formula  space group  case  theory  total net spin on carbon atoms [electrons]  total net spin on fluorine atoms [electrons]  total net spin on silicon atoms [electrons]
4H-SiC  No. 186  complex of a silicon-site vacancy and a fluorine substitutional on carbon, polytype 4H, defect charge +1, total spin 1, occupying hexagonal silicon and quasicubic carbon lattice sites, point group close to Cs  r2SCAN on HSE06 geometries  1.91  0.00  0.09